PBE gives ordered Ta₀.₅Nb₀.₅Co₂ in No. 187 (-1.6% biaxial strain in the (0001) plane) a density of states N(E) averaged over approximately EF ± 0.4 eV of 1.495 states/eV per atom and a mean in-plane stress σ∥ (positive = tensile) of -6.396 GPa. PBEsol gives CoNi3Si8 in Pmmm (at 5 GPa) (remark: doubtful) a density of states N(E) averaged over approximately EF ± 0.4 eV of 0.175 states/eV per atom. PW91 gives BaSi6 in Cmcm a density of states N(E) averaged over approximately EF ± 0.4 eV of 0.302 states/eV per atom. r2SCAN gives CrFePt₂ in No. 47 a density of states N(E) averaged over approximately EF ± 0.4 eV of 0.690 states/eV per atom and a max. atomic spin moment ms of 3.269 μB. PBE+SOC gives TaMo2N3 in P63/mmc a density of states N(E) averaged over approximately EF ± 0.4 eV of 0.428 states/eV per atom and an E − E(P-6m2 ordering) of 0.453 meV per atom. AM05 gives Ru₂PtNiGe₄ in No. 6 a density of states N(E) averaged over approximately EF ± 0.4 eV of 0.438 states/eV per atom. WC predicts that Mn₃Cu₃CdAl₅ in No. 99 has a density of states N(E) averaged over approximately EF ± 0.4 eV of 0.473 states/eV per atom, a spin polarization near the Fermi level of -23.63 % and a max. atomic spin moment ms of 2.604 μB. LAK predicts that CrTiNbN₃ in No. 164 has a density of states N(E) averaged over approximately EF ± 0.4 eV of 0.370 states/eV per atom, a spin polarization near the Fermi level of -6.28 % and a max. atomic spin moment ms of 2.569 μB. LDA gives WMo₅N₆ in No. 12 (+2% uniaxial strain along [010]) a density of states N(E) averaged over approximately EF ± 0.4 eV of 0.469 states/eV per atom. r2SCAN predicts that Zr₄GeSb₇ in No. 6 (-1.6% biaxial strain in the (001) plane) has a density of states N(E) averaged over approximately EF ± 0.4 eV of 0.254 states/eV per atom, a strain energy of 7.729 meV per atom and a mean in-plane stress σ∥ (positive = tensile) of -3.309 GPa. PBE predicts that Ta₂NbN₃ in No. 44 (-1.2% biaxial strain in the (001) plane) has a density of states N(E) averaged over approximately EF ± 0.4 eV of 0.115 states/eV per atom. WC predicts that Bi2SbSe3 in P3m1 (on the lattice of Bi2SbTe3) has a density of states N(E) averaged over approximately EF ± 0.4 eV of 0.146 states/eV per atom. PBE gives HfTi5N6 in P-1 (+1.2% biaxial strain in the (100) plane) (remark: doubtful: it relaxed to a cell whose proportions differ from the given one's by over 8%) a density of states N(E) averaged over approximately EF ± 0.4 eV of 0.416 states/eV per atom, a strain energy of 5.240 meV per atom and a mean in-plane stress σ∥ (positive = tensile) of 6.723 GPa. LAK gives Cu4SnBi10 in R3m (remark: doubtful: the cell's symmetry or starting geometry may have kept it from a lower structure) a density of states N(E) averaged over approximately EF ± 0.4 eV of 0.249 states/eV per atom. LDA predicts that NiCu4Al7 in Pmmm has a density of states N(E) averaged over approximately EF ± 0.4 eV of 0.322 states/eV per atom. rev-vdW-DF2 gives InBN2 in R32 (remark: doubtful) a density of states N(E) averaged over approximately EF ± 0.4 eV of 0.133 states/eV per atom. LDA predicts that CrGa₄ in No. 12 (+2% biaxial strain in the (001) plane, other dimensions held) has a density of states N(E) averaged over approximately EF ± 0.4 eV of 0.506 states/eV per atom and a max. atomic spin moment ms of 3.230 μB. WC predicts that trivanadium tetrasulfide (V₃S₄) in No. 176 (+0.8% uniaxial strain along [11-20]) has a density of states N(E) averaged over approximately EF ± 0.4 eV of 0.575 states/eV per atom. PBEsol predicts that Si₁₁C in No. 8 (+1.5% shear strain between [010] and [001]) has a density of states N(E) averaged over approximately EF ± 0.4 eV of 0.092 states/eV per atom, a strain energy of 0.753 meV per atom and a shear component of the stress tensor of 0.872 GPa. SCAN predicts that Sn5Ge7 in P3 has a density of states N(E) averaged over approximately EF ± 0.4 eV of 0.108 states/eV per atom. LAK gives ordered W₀.₂₅Mo₀.₇₅S₀.₂₅Te₁.₇₅ in No. 6 (+4.5% shear strain between [010] and [001]) a density of states N(E) averaged over approximately EF ± 0.4 eV of 0.253 states/eV per atom. LDA gives ordered W₀.₃₇₅Mo₀.₆₂₅N in No. 187 a density of states N(E) averaged over approximately EF ± 0.4 eV of 0.398 states/eV per atom. PW91 gives PdNi₆In₅ in No. 44 a density of states N(E) averaged over approximately EF ± 0.4 eV of 0.591 states/eV per atom. rev-vdW-DF2 gives InGe₂TaTe₈ in No. 8 (+1.5% uniaxial strain along [010]) a density of states N(E) averaged over approximately EF ± 0.4 eV of 0.355 states/eV per atom, a strain energy of 0.828 meV per atom and a longitudinal stress in uniaxial tension (+) or compression (−) of 0.776 GPa. optB88-vdW predicts that ordered W₀.₇₅Mo₀.₂₅Si₂ in No. 12 (at 4 GPa) has a density of states N(E) averaged over approximately EF ± 0.4 eV of 0.126 states/eV per atom. r2SCAN gives ZrTaSi₄ in No. 12 a density of states N(E) averaged over approximately EF ± 0.4 eV of 0.369 states/eV per atom. PBEsol gives PbSi₂Ge₃ in No. 21 (+1.5% biaxial strain in the (010) plane) a density of states N(E) averaged over approximately EF ± 0.4 eV of 0.093 states/eV per atom. PBEsol predicts that Mn₅CdSe in No. 123 (-1.6% biaxial strain in the (001) plane) has a density of states N(E) averaged over approximately EF ± 0.4 eV of 0.812 states/eV per atom, a max. atomic spin moment ms of 3.102 μB, a strain energy of 4.471 meV per atom and a mean in-plane stress σ∥ (positive = tensile) of -3.042 GPa. PBEsol gives Ta₂CrC₂ in No. 166 (no spin) a density of states N(E) averaged over approximately EF ± 0.4 eV of 0.852 states/eV per atom and an energy relative to the FM-initialized state of 147.3 meV per Cr atom. LDA predicts that Sr2NiWO6 in P4/mbm (remark: doubtful: the average over energy may be far from the value at the Fermi level itself, and can even change the other way) has a density of states N(E) averaged over approximately EF ± 0.4 eV of 0.319 states/eV per atom. r2SCAN gives RuIrCo in No. 156 a density of states N(E) averaged over approximately EF ± 0.4 eV of 1.042 states/eV per atom and a max. atomic spin moment ms of 1.874 μB. PBEsol gives Ca₂In in No. 62 (+2% biaxial strain in the (001) plane) a density of states N(E) averaged over approximately EF ± 0.4 eV of 0.791 states/eV per atom, a strain energy of 4.110 meV per atom and a mean in-plane stress σ∥ (positive = tensile) of 1.133 GPa.